Computed values

Compound  Space group  System  Method  Result
body-centered cubic columbium  -  -1% equibiaxial strain in (001)  MS2  DOS near EF (about ±0.2 eV) 1.541 states/eV per atom; average band velocity magnitude at EF 5.523 10⁵ m/s
AlRu₃W₂  P4/mmm  with the lattice vectors of Ti₂Ru₃Al  MS2  DOS near EF (about ±0.2 eV) 0.994 states/eV per atom